Calculated properties

Task: estimate the PW91 result for Ge substituting for Bi in HfTlAlBi2 (space group P-4m2) (1 in 10).
Answer: electronic density of states near the Fermi level (within about 0.4 eV) 0.634 states/eV per atom

Task: estimate the rVV10 result for HfZrCN (space group P3m1).
Answer: electronic density of states near the Fermi level (within about 0.4 eV) 0.311 states/eV per atom

Q: What does PBE give for a C atom occupying a N lattice site (C_N) (site 4 of 4) in Al₃N₂P (space group P3m1) (x_C = 8.33%)?
A: The electronic density of states near the Fermi level (within about 0.4 eV) is 0.068 states/eV per atom.

Task: estimate the r2SCAN result for HfTiSe₄ (space group P3̄m1).
Answer: electronic density of states near the Fermi level (within about 0.4 eV) 0.168 states/eV per atom

Q: What does PBEsol give for a neutral Ge-on-Si antisite defect (Ge_Si) in Pt₄GeSi (space group C2/m) (24 atoms/cell)?
A: The electronic density of states near the Fermi level (within about 0.4 eV) is 0.262 states/eV per atom.

Task: estimate the PBEsol result for LiTi2O4 (space group I41/amd).
Answer: electronic density of states near the Fermi level (within about 0.4 eV) 0.349 states/eV per atom

Q: What does PBE give for neutral interstitial O (Oᵢ) in silver(II,III) oxide (space group P2₁/c) (28 atoms/cell)?
A: The electronic density of states near the Fermi level (within about 0.4 eV) is 0.369 states/eV per atom.

Q: What does optB88-vdW give for a neutral vacant W site (Va_W) in WCu (space group P4/mmm) (32-atom supercell at -3% (001) epitaxial strain)?
A: The electronic density of states near the Fermi level (within about 0.4 eV) is 0.659 states/eV per atom.

Task: estimate the rVV10 result for a neutral Se vacancy (site 3 of 6) in WZr3S2Se6 (space group P3m1) (36-atom cell).
Answer: electronic density of states near the Fermi level (within about 0.4 eV) 0.361 states/eV per atom

Q: What does PBEsol give for Fe₆CoNiB₈ (space group Pm)?
A: The electronic density of states near the Fermi level (within about 0.4 eV) is 0.707 states/eV per atom, the spin polarisation of the electronic states near the Fermi level is -55.63 %, the maximum site-projected spin moment is 1.220 μB and the mixing energy relative to Fe₃NiB₄ and Fe₃CoB₄ in the Pmn21 structure is 0.632 meV/atom.

Task: estimate the PBE result for ZrSc5GaTe2 (space group Amm2).
Answer: electronic density of states near the Fermi level (within about 0.4 eV) 0.926 states/eV per atom

Task: estimate the rev-vdW-DF2 result for PtSSe (space group C2/m).
Answer: electronic density of states near the Fermi level (within about 0.4 eV) 0.188 states/eV per atom

Task: estimate the PBEsol result for Se substituting for N in rock-salt HfN (space group Fm-3m) (1 in 16).
Answer: electronic density of states near the Fermi level (within about 0.4 eV) 0.293 states/eV per atom

Task: estimate the PBEsol result for an Ir atom occupying a Pt lattice site (Ir_Pt) (site 2 of 2) in PtPdGeSi (space group Pm) (sublattice concentration 1/8).
Answer: electronic density of states near the Fermi level (within about 0.4 eV) 0.260 states/eV per atom

Task: estimate the r2SCAN result for Sn₅Ge₃ (space group P4̄3m) (remark: doubtful).
Answer: electronic density of states near the Fermi level (within about 0.4 eV) 0.065 states/eV per atom

Q: What does r2SCAN+SOC give for Au substituting for Ru in hcp Ru (space group P63/mmc) (6.25% Au)?
A: The electronic density of states near the Fermi level (within about 0.4 eV) is 0.863 states/eV per atom.